Simulation summary

* ordered Ba0.5Sr0.5ZrO3 in Amm2, +1% [001] uniaxial strain, lateral dimensions fixed: PBEsol (remark: doubtful) hole mass (harmonic mean over directions) 1.353 m_e
* Sc4In3YN8 in Pm, +0.8% equibiaxial strain in (001): PBEsol (remark: doubtful) hole mass (harmonic mean over directions) 0.587 m_e
* LiInPI in R3m: PBE+D3(BJ) (remark: doubtful) hole mass (harmonic mean over directions) 0.388 m_e
* ordered In0.5Ga0.5AlO3 in R3: PBE (remark: doubtful) hole mass (harmonic mean over directions) 2.034 m_e
* BaSnF6 in P2/m: PBE (remark: doubtful) hole mass (harmonic mean over directions) 0.874 m_e
* LiZnP in F-43m: mBJ hole mass (harmonic mean over directions) 0.313 m_e
* Pb2SnI6 in P3m1, biaxially strained by +4.5% in the (0001) plane, cell otherwise fixed: LDA hole mass (harmonic mean over directions) 1.975 m_e
* CuCNTe in R3m: r²SCAN hole mass (harmonic mean over directions) 0.334 m_e